InGaSeTe, sheet by HSE06 hybrid DFT -> calculated width of the largest electronic gap close to E_F 1.264 eV, calculated energy gap between occupied and unoccupied states 1.264 eV
Ba2RuAlO6 (space group R-3m), neutral O vacancy (site 2 of 2), 40-atom cell by HSE06 hybrid DFT (remark: not the ground state) -> calculated width of the largest electronic gap close to E_F 0.372 eV, calculated energy gap between occupied and unoccupied states 0.175 eV, cell spin magnetic moment 10 μB, largest atomic spin magnetic moment 1.790 μB
Sr2CdPAs(110) (space group Cmc21), d_slab = 12.6 Å by r2SCAN+D4 -> electron affinity 1.95 eV
Rb2NiH4 (rubidium nickel hydride), (100) film, about 9 Å thick, orientation given in the ordered crystal's axes, with chlorine in place of the outermost hydrogen by LDA+U -> electron affinity 4.10 eV
quadruple perovskite SrFe4Cu3O12, neutral vacant O site, pure-element reservoirs, 40-atom supercell by BEEF-vdW (remark: doubtful: it includes the strain energy of another functional's geometry) -> E_f 2.42 eV
IrCo (space group Pnma) by HISS -> calculated band gap E_g 0.00 eV
Pt5Sn intermetallic (space group C2/m), (100) surface plane, d_slab = 8.3 Å by HSE06 hybrid DFT -> WF 5.08 eV
La6RhSn2 (space group P31m), neutral La vacancy (12-fold site), 27-atom cell, from the pure elements by r2SCAN meta-GGA -> E_f 1.03 eV
Ca4BiTe2Br (space group Cccm) by DFT (PBEsol) -> volume 31.1 Å3/atom
Ru4Ni (space group Immm), (001) surface, 6.5 Å film by r2SCAN+rVV10 -> average DOS within approximately ±0.2 eV of the Fermi level 1.084 states/eV per atom
Ge3Se4(110) (space group C2/m), d_slab = 14.3 Å by DFT-LDA -> WF 5.07 eV
Ag2Al2STe3 (space group C2) by r2SCAN meta-GGA -> hole effective mass (harmonic mean over directions) 0.351 mₑ, polycrystalline shear modulus in the Voigt-Reuss-Hill approximation 18.10 GPa, Young's modulus (Voigt–Reuss–Hill average) 48.50 GPa, Poisson's ratio (Hill) 0.340, polycrystalline P-wave velocity 3.834 km s⁻¹, transverse acoustic velocity v_T in polycrystalline form 1.889 km s⁻¹
PuBr3 (plutonium bromide) (space group Cmcm) by r2SCAN-L (remark: doubtful) -> average DOS within approximately ±0.4 eV of the Fermi level 0.852 states/eV per atom, spin polarisation in the vicinity of the Fermi level 100 %
Fe3CoRh4As8 (iron cobalt rhodium arsenide) (space group Cm) by r2SCAN meta-GGA -> average DOS within approximately ±0.4 eV of the Fermi level 0.362 states/eV per atom, alloy formation enthalpy from the Pmn21 parent compounds CoRhAs2 and FeRhAs2 -7.370 meV per atom
ordered Sr0.25Ca0.75Cu (space group P3m1), Mg at the Ca position (site 3 of 3), 1-in-12 replacement by HSE06 hybrid DFT -> average DOS within approximately ±0.4 eV of the Fermi level 0.515 states/eV per atom
Bi2SbSe3 (space group P-3m1), neutral vacant Bi site (site 1 of 2), pure-element reservoirs, 36-atom supercell by r2SCAN+D3(BJ) -> E_f 2.59 eV
Ru3Ge (ruthenium germanide) (space group P63/mmc) by MS-B86bl (remark: doubtful: the average over energy may be far from the value at the Fermi level itself, and can even change the other way) -> average DOS within approximately ±0.4 eV of the Fermi level 1.270 states/eV per atom
Ti2IrGe2 (space group P4/mnc), (100) surface, 9.6 Å film by DFT (PBEsol) -> calculated band gap E_g 0.00 eV
Sr3RuC4 (strontium ruthenium carbide) (space group C2/m) by DFT (PBEsol) (remark: without LO-TO splitting) -> highest optical phonon frequency at Γ 1667 1/cm
Hf3GeO8 (space group I-42m), Si at the Ge position, 1-in-4 replacement by r2SCAN meta-GGA -> substitutional energy -3.14 eV
VMn2Zn intermetallic (space group P4/mmm), (110) surface plane, d_slab = 4.1 Å by SevenNet-l3i5 (machine-learned potential) -> surface energy 2.08 J/m²
CoV (space group Pm-3m), (110) surface, 10.1 Å film by PBEsol+DMFT -> largest paramagnetic-state d-shell local moment at long times 0.920 μB, largest instantaneous d-electron local moment 2.202 μB, ratio of the quasiparticle effective mass to the band mass 2.135
Cd3Zn3S4Se2(100) (space group C2), d_slab = 18.1 Å by HSE06 hybrid DFT -> ionisation energy 6.50 eV
PdPtSn2S8 (space group P-1) by TASK -> effective mass of electrons 0.66 mₑ
ScZrCu4Ga2 intermetallic (space group P-6m2), (11-20) surface plane, d_slab = 10.4 Å by DFT (PBEsol) -> surface energy 1.85 J/m²
Pb5S2SeTe2(010) (space group C2/m), d_slab = 4.4 Å by HISS -> electron affinity 3.14 eV
SrMg2Ag2Sn2 intermetallic (space group R-3m), neutral Mg antisite on the Sr site, pure-element reservoirs, 28-atom supercell by DFT (PBEsol) -> E_f 2.12 eV
Nb6SnS8 (space group P-3), Cl substituting for S (4-fold site), 1 in 24 by N12 (remark: doubtful: it includes the strain energy of another functional's geometry) -> substitutional energy 0.96 eV
K2Cu2GeS4 (space group P2/c), Al at the Ge position, 1-in-4 replacement by r2SCAN meta-GGA -> cell length a 7.099 angstrom, lattice parameter b 5.332 angstrom, c 11.05 angstrom, doped-site bond distance d_avg, averaged over the 4 nearest neighbours 2.265 angstrom, ΔV_atom/V_atom -0.261 %
In6P3As2Sb (space group P1), neutral vacant In site (site 6 of 6), cell size N_atoms = 36 by HSE06 hybrid DFT -> calculated width of the largest electronic gap close to E_F 0.329 eV, calculated energy gap between occupied and unoccupied states 0.000 eV
Cs2MgMnCl6 (space group I4/mmm), Br substituting for Cl, 1 in 18 by mBEEF -> cell spin magnetic moment 15 μB, largest atomic spin magnetic moment 4.588 μB
K4Mg4As2BiSb (space group I4mm) by HSE06 hybrid DFT -> polycrystalline shear modulus in the Voigt-Reuss-Hill approximation 17.17 GPa, Young's modulus (Voigt–Reuss–Hill average) 42.03 GPa, alloy formation enthalpy from the P4mm parent compounds K2Mg2AsBi and K2Mg2AsSb 0.442 meV per atom, Poisson's ratio (Hill) 0.224, polycrystalline P-wave velocity 3.765 km s⁻¹, transverse acoustic velocity v_T in polycrystalline form 2.247 km s⁻¹